Cu Σ3(112) GB with S substituting for Cu at the tight site in a 2× supercell by r²SCAN (on a learned potential's structure, mesh ang: 32) → E_seg per defect -0.448 eV